DFT results

Ga4InBN6 (Cm); PET-OMAD-S (machine-learned potential); volume per atom: 11.1 Å^3/atom
AlGa2InSb4 (Pmm2), -2.4% (001) biaxial strain; PBEsol; calculated smallest valence-to-conduction band gap at the same k-point: 0.210 eV